Formula  Symmetry  Case  Theory  Remark  Result
amorphous Ga-Zn oxide (Ga:Zn = 5:1)  -  Ga atom (bonded to 4 O; to 5 O without the defect; 3.18 Å from the defect) at an O vacancy holding two H (charge +2; as one H on metal and a hydroxyl; the missing O was bonded to 3 Ga; nearest metals Ga at 1.6 Å, Ga at 2.6 Å, Ga at 3.0 Å, Ga at 3.3 Å and Ga at 3.3 Å)  LAK on r²SCAN geometries  such values missed their lab check; a learned potential made the glass  ⁷¹Ga quadrupolar coupling constant C_Q -19.1 MHz
Ni₃Si (trinickel silicide)  Pm3̄m  Fe solute, chemical potentials bounded by the elemental phases or spontaneous vacancy formation, competing compounds not considered  RPBE on r²SCAN geometries  the same calculation in r2SCAN missed its lab check; this route is in doubt  activation energy for Ni-vacancy-mediated diffusion at equilibrium under Ni-rich conditions, referenced to the most stable site 2.82 eV; equilibrium Ea for Ni-vacancy-assisted diffusion from the ground-state site, Si-rich 1.76 eV
amorphous ternary oxide containing indium and zinc in a mole ratio of 5 to 1  -  In atom (bonded to 4 O; to 5 O without the defect; 3.26 Å from the defect) at interstitial H (charge -1; as a hydroxyl; nearest metals In at 2.7 Å, In at 2.7 Å, In at 2.9 Å, In at 3.3 Å and In at 3.3 Å)  HSE06 on r²SCAN geometries  such values missed their lab check, which had only other elements; a learned potential made the glass; metals trap two of the electrons, and in HSE06 such forms are almost never as stable as charge +1; includes a lasting rearrangement of the glass  C_Q(¹¹⁵In) -261 MHz
zinc blende aluminum antimonide  -  substitutional Re on the Al site (Re(Al))  r²SCAN+rVV10 with HSE06 band edges  spin-orbit coupling matters here, and is left out; less sure for a partly filled d or f shell  (+/0) donor level above the valence band 0.39 eV; (+/0) donor level below the conduction band 1.36 eV; (0/−) acceptor level above the valence band 1.48 eV; (0/−) acceptor level below the conduction band 0.28 eV